Crystal & Case & Method & Remark & Apparent barrier along the proposed path, referenced to the gas-phase reactant [eV] \\
\hline
the reaction IrCl(CO)3* → Ir(CO)3* + Cl* on Ir(111) precovered with 21.3 B per nm² & 1.03 nm² cell & RPBE//rev-vdW-DF2 & the surface itself rearranges; the layer rearranges into a higher form than its reference, and a lower one may exist; the search may have missed a lower arrangement of the layer; no saddle, as the path falls straight to the products; the top lies below the separated reactants or products & -0.82 \\
fragmentation of surface-bound Zn(C₂H₅)₂ into surface-bound Zn(C₂H₅) and C₂H₅ on the (0001) face of ruthenium initially covered by 4.9 C₂H₅/nm² & cell cross-section 1.02 nm^2 & rev-vdW-DF2 & this method missed its lab check on clean surfaces' barriers; the layer has a lower arrangement that the search missed; the search may have missed a lower arrangement of the layer; no saddle, as the path falls straight to the products & -0.85 \\